First-principles data

AM05 predicts that Ta substituting for Ga in Cr2GaC MAX phase (P63/mmc) (1 in 8) (remark: doubtful: it includes the strain energy of another functional's geometry) has a substitution energy of 0.5 eV. r²SCAN+SOC predicts that a substitutional Mg impurity at the Bi site in cubic Fr2AgBiCl6 (Fm-3m) (on 1 of 4 sublattice sites) (remark: doubtful: a reported test of magnetic order or of stability may not show what is said of it) has a substitution energy of -2.2 eV. PET-OMat-S (machine-learned potential) predicts that a substitutional Sn impurity at the Mg site in tetragonal Sr2MgAg (P4/mmm) (on 1 of 8 sublattice sites) has a substitution energy of -1.4 eV. LDA gives a substitutional Pb impurity at the Bi site (site 2 of 3) in monoclinic Sc3Bi2Se (C2/m) (on 1 of 12 sublattice sites) (remark: doubtful: it includes the strain energy of another functional's geometry) a substitution energy of 0.5 eV.